We ran r2SCAN+rVV10 on chalcopyrite CuGaSe2 (I-42d) and found that its effective mass of electrons is 0.09 m₀.

We ran r2SCAN+rVV10 on intermetallic Sr₅In₂Bi₆ (Pbam) and found that its modulus of rigidity is 22 GPa and its elastic modulus (E) is 53 GPa.

We ran PBEsol on the titanium vanadium carbide Ti₃VC₄ (Cmmm) and found that its volume is 10 Å3/atom.

We ran r2SCAN+rVV10 on AgSbSe3 (Pnma) and found that its volume is 26 Å3/atom.

We ran the study of adsorption in HSE06+D4 (starting from r2SCAN's structures) on the (131) facet of strontium calcium oxide SrCa₅O₆ (C2/m) and found that its fluorine adsorption energy E_ads at the HSE06-D4 level is 0.953 eV.

We ran r2SCAN on hexagonal delafossite CuScO₂ and found that its bulk modulus B0 is 150 GPa.

When the (114) facet of D023 HfAl₃ is calculated with r2SCAN, the surface energy γ is 1.5 J/m².

We ran r2SCAN on the (112̄0) facet of intermetallic BaPd₅ (P6/mmm) and found that its surface energy γ is 1.3 J/m².

When ordered Mg₀.₀₆₂₅Zn₀.₉₃₇₅O (Cm) is calculated with r2SCANh, the theoretical energy band gap is 2.3 eV.

When BaBiO₂(NO₃) (Cm) is calculated with HSE06, the theoretical smallest direct gap is 3.52 eV.

We ran the study of adsorption in HSE06+D4 (starting from r2SCAN's structures) on the (110) facet of MgCoGe₂O₆ (C2/c) and found that its hydrogen adsorption energy E_ads at the HSE06-D4 level is 0.89 eV.

We ran r2SCAN+rVV10 on the lithium manganese iodide LiMnI₃ (C2/m) and found that its mass per unit volume is 4.18 g/cm^3, its energy relative to competing phases is 50 meV/atom and its energy of cohesion is 2.87 eV per atom.

We ran r2SCAN on the (213̄0) facet of intermetallic Cu₂AgSn (P6₃/mmc) and found that its vacuum work function is 4.5 eV.

When intermetallic RbTl₂In₂ (I4/mmm) is calculated with r2SCAN+rVV10, the contribution of {001} to the surface area of the equilibrium crystal shape (ECS) is 1.4 %.

We ran r2SCAN on the indium tin oxide InSnO₂ (R3̄m) and found that its magnetization M is 0.0 Bohr magnetons per atom.

We ran r2SCAN on the barium platinum phosphide BaPt₂P₃ (P2₁/c) and found that its modulus of rigidity is 36 GPa and its elastic modulus (E) is 95 GPa.

When the (130) facet of vanadium chromium carbide VCr₂C₂ (Cmcm) (NSP calculation) is calculated with r2SCAN+rVV10, the surface energy γ is 2.4 J/m².

When the (001) facet of hafnium nitride Hf₈N₅ (P4̄m2) is calculated with r2SCAN (remark: on the Hf2N side of (001), nearest to Hf), the DFT-r2SCAN reaction barrier for H₂O dissociation from the adsorbed molecular precursor is 0.19 eV and the r2SCAN transition-state energy for H₂O dissociation is -0.465 eV.

We ran r2SCAN on the magnesium mercury telluride MgHg₂Te₃ (Cc) and found that its mass per unit volume is 6.41 g/cm^3, its energy relative to competing phases is 13 meV/atom and its energy of cohesion is 2.05 eV per atom.

When half-Heusler ScPtSb (F-43m) is calculated with HSE06, the theoretical smallest direct gap is 1.40 eV.

When interstitial P in Bi2ZrO5 (Pnma) is calculated with r2SCAN, against HSE06's band edges, the EC − ED is 0.21 eV, the acceptor level position above Ev is 2.19 eV and the depth of the defect's deepest level from the nearer band edge is 0.21 eV.

We ran HSE06 on BaSi₇P₁₀ (P1) and found that its theoretical smallest direct gap is 1.48 eV and its theoretical band gap with SOC is 1.37 eV.

When YO(NO₃) (Pcca) is calculated with r2SCAN, the ion-clamped dielectric constant (r²SCAN) is 3.29.

We ran HSE06 on Mg3HgSe4 (P-43m) and found that its theoretical smallest direct gap is 2.33 eV.

When the calcium zirconium oxide CaZr₄O₉ (C2/m) is calculated with r2SCAN, the bulk modulus B0 is 154 GPa.

We ran derived from HSE06, and from the study of doping limits (r2SCAN, against HSE06's band edges) on spinel MgIn₂S₄ and found that its Fermi energy range ΔEF between the two doping limits is 1.24 eV.

We ran r2SCAN on the (100) facet of europium indium oxide Eu₃InO (Pm3̄m) (remark: on the Eu2O side of (100), N next to Eu, H to O) and found that its DFT-r2SCAN reaction barrier for NH₃ dissociation from the adsorbed molecular precursor is 0.68 eV, its DFT-r2SCAN reaction barrier for NH₃ dissociation starting from the free molecule and clean surface is 0.14 eV, its r2SCAN energy of NH₃ fragments coadsorbed on neighboring sites is 0.06 eV and its r2SCAN transition-state energy for NH₃ dissociation is 0.138 eV.

We ran PBE0 on alpha-Ga2O3 (R-3c) and found that its magnetization M is 0.0 Bohr magnetons per atom.

We ran r2SCAN on HfBeB (P63/mmc) and found that its bulk modulus B0 is 188 GPa.

We ran r2SCAN on NdZnSbO (P4/nmm) and found that its enthalpy of formation is -1.8 eV per atom.

When the indium rhodium vanadium oxide In₁₂RhV₃O₂₈ (P1) is calculated with HSE06, the theoretical energy band gap is 1.3 eV.

We ran LDA on the (111) facet of ordered W₀.₂₅Mo₀.₇₅ (Fm3̄m) and found that its surface energy γ is 3.5 J/m².